Q: What does WC give for the (101̄0) surface plane of Sc₃Cu₄Si₂ (scandium copper silicide) (#189) (16.4 Å thick film) (remark: doubtful: it includes the strain energy of another functional's geometry)?
A: The surface formation energy is 2.10 J/m².

Q: What does DFT-r2SCAN give for a thin (101)-oriented layer of Mg₂HfZn₃ intermetallic (t_film ≈ 12 Å, surface ∥ parent {310}_cubic, outermost Mg → In)?
A: The E_vac − E_F is 4.38 eV.

Task: estimate the SCAN+rVV10 result for a neutral Va(Ti) center (13-fold site) in Ti₆VSb₂ (titanium vanadium antimonide) (#189) (27-atom supercell).
Answer: near-Fermi-level density of states (DOS, window half-width ≈ 0.4 eV) 0.998 states/eV per atom

Q: What does DFT-r2SCAN give for a neutral Vac(Li) center in CsLiTlBi intermetallic (#160) (32 atoms per supercell, pure elements as reference)?
A: The E_form is 1.20 eV.

Q: What does DFT-PBEsol give for the (010) surface of V5Ir (Cmmm) (6.2 Å film)?
A: The near-Fermi-level density of states (DOS, window half-width ≈ 0.2 eV) is 1.449 states/eV per atom.

Q: What does DFT-HSE06 give for the (001) surface plane of SrAuP (strontium gold phosphide) (#198) (6.5 Å thick film)?
A: The EA is 3.35 eV.

Q: What does DFT-HSE06 give for the (101) surface of Sr2Sb2Te (I4/mmm) (4.2 Å film) (remark: doubtful: it includes the strain energy of another functional's geometry)?
A: The surface formation energy is 0.33 J/m².

Q: What does DFT (LDA) give for a neutral Vac(As) center (site 1 of 5) in Al₂As₅Ga₆P₃ (#6) (32-atom supercell) (remark: doubtful)?
A: The total spin magnetic moment of the cell is 0.002 μB and the max. atomic spin moment m_s is 0.000 μB.

Task: estimate the DFT (LDA) result for the (010) surface plane of CaAg₂ZnF₈ (calcium silver zinc fluoride) (#12) (3.4 Å thick film).
Answer: E_vac − E_F 7.93 eV

Task: estimate the sX-LDA result for the (100) Al₅P₂Sb₃ surface (#44) (4.2 Å thick film).
Answer: EA 3.91 eV

Task: estimate the PET-OMat-S (machine-learned potential) result for Ga₂In₃P₂Sb₃ (#8).
Answer: average volume per atom 29.7 Å^3/atom

Q: What does r²SCAN+D3(BJ)+SOC give for an I(Te) center (site 1 of 2) in SbSc₄Te₃ (#12) (sublattice concentration 1/18)?
A: The near-Fermi-level density of states (DOS, window half-width ≈ 0.4 eV) is 0.695 states/eV per atom.

Task: estimate the BEEF-vdW result for a (100) film of BeTl2SiTe4 (about 8 Å thick (on the ordered crystal's own axes)).
Answer: theoretical minimum direct band gap 0.695 eV

Q: What does DFT-PBEsol give for MnFe₂Co₂ intermetallic (#156)?
A: The near-Fermi-level density of states (DOS, window half-width ≈ 0.4 eV) is 1.402 states/eV per atom, the spin polarisation in the vicinity of the Fermi level is 2.33 % and the max. atomic spin moment m_s is 1.331 μB.

Q: What does DFT-PBEsol give for a neutral Zr(Hf) center (site 2 of 2) in Hf₄Zr₃N₇ (hafnium zirconium nitride) (#12) (42 atoms per supercell, pure elements as reference)?
A: The E_form is -0.08 eV.

Task: estimate the DFT-r2SCAN result for the (100) perovskite O₃VY surface (#62) (8.4 Å thick film).
Answer: EA 3.15 eV